Computed values

According to r2SCAN, Al₃GaN₂As₂ (space group Pm) has a lattice parameter along the a axis of 5.752 Å, a cell length b of 3.564 Å and a lattice parameter c of 6.164 Å.
At the PBEsol level, Au_Ni (site 6 of 6) in AlCu₇Ni₆ (space group Amm2) (8.33% Au-doped) shows a lattice parameter along the a axis of 4.132 Å, a cell length b of 2.553 Å, a lattice parameter c of 29.98 Å, a doped-site bond distance d_avg, averaged over the 12 nearest neighbours of 2.566 Å and a change in average atomic volume of 2.518 %.
According to r2SCAN, Fe3Pt4Ni4 (space group Immm) has a lattice parameter along the a axis of 2.692 Å, a cell length b of 3.557 Å, a lattice parameter c of 29.58 Å, a ρ of 13.86 g cm⁻³, an average nearest-neighbor distance of 2.555 Å and a mean Fe–neighbor distance (12 nearest neighbors) of 2.641 Å.
According to r2SCAN, Zn₂MgO₃ (space group I4/mmm) has a lattice parameter along the a axis of 3.007 Å and a lattice parameter c of 12.73 Å.
At the r2SCAN level, Al₄Pt₂MoNb (space group Pmm2) shows a lattice parameter along the a axis of 3.588 Å, a cell length b of 4.013 Å and a lattice parameter c of 8.549 Å.
According to r2SCAN, ordered Sr₀.₇₅Ca₀.₂₅F₂ (space group I4/mmm) has a lattice parameter along the a axis of 5.707 Å and a lattice parameter c of 11.40 Å.
According to r2SCAN, Cl_N in AlZr₄N₂ (space group Cmcm) (1/8 substitution) has a lattice parameter along the a axis of 3.416 Å, a cell length b of 11.33 Å, a lattice parameter c of 11.79 Å, a doped-site bond distance d_avg, averaged over the 6 nearest neighbours of 2.529 Å and a change in average atomic volume of 2.862 %.
At the r2SCAN level, AuCrSe₄ (space group P2/m) shows a lattice parameter along the a axis of 5.088 Å, a cell length b of 3.715 Å and a lattice parameter c of 7.201 Å.